First-principles data

| crystal | space group | case | theory | remark | result |
|---|---|---|---|---|---|
| CdZn3SeTe3 | No. 8 | - | MACE-MPA-0+D3(BJ) (machine-learned potential) | - | volume per atom 28.6 Å^3/atom |
| Sc5Sn2Sb | No. 140 | point defect v_Sc× (14-fold site), 32-atom cell, from the pure elements | r²SCAN+SOC | doubtful: it includes the strain energy of another functional's geometry | defect formation enthalpy ΔHf 1.53 eV |
| RhNbSe2Te2 | Pm | sheet, 2 layers | r²SCAN+D3(BJ) | doubtful | WF 5.12 eV |
| HfWTi2C4 | R-3m | P substituting for C (next to 3 Hf and 3 Ti), 1 in 16 | r2SCAN meta-GGA | - | a-axis length 3.156 Å; cell length c 30.77 Å; average nearest-neighbor distance at the 6-coordinate dopant site 2.383 Å; relative change in volume per atom 2.980 % |
| Pd2Cd3In3 | No. 38 | - | N12 | doubtful: it relaxed to a cell whose proportions differ from the given one's by over 8% | ΔHf -0.29 eV per atom |
| HfPd9Sn2 | No. 123 | point defect As_Sn, 1 in 4 | WC | doubtful: it includes the strain energy of another functional's geometry | energy of substitution 1.40 eV |
| Ni2AlP | No. 14 | - | MACE-MPA-0 (machine-learned potential) | - | lowest q = 0 optical phonon frequency ν_opt (minus sign if imaginary) 119.0 cm^-1 |
| PtSn2Nb2S10 | No. 8 | - | rVV10 | - | calculated energy gap 0.21 eV |